We ran r²SCAN on cubic Ca3InN [Pm-3m, cubic] and found that its interband contribution to ε2 at 0.5 eV is 22, its interband contribution to ε2 at 0.75 eV is 8.7, its interband contribution to ε2 at 1 eV is 5.8, its interband contribution to ε2 at 1.25 eV is 4.8, its interband contribution to ε2 at 1.5 eV is 5.6 and its interband contribution to ε2 at 2 eV is 6.2.

When orthorhombic MgCu5Ga7 [Imm2, orthorhombic] is calculated with r²SCAN, the copper 3d occupation number per atom is 9.7, the Cu 3d-band center vs. EF (occupied states) is -3.83 eV, the gallium 4s occupation number per atom is 1.2, the Ga 4s-band center vs. EF (occupied states) is -6.63 eV, the gallium 4p occupation number per atom is 2.4 and the Ga 4p-band center vs. EF (occupied states) is -4.25 eV.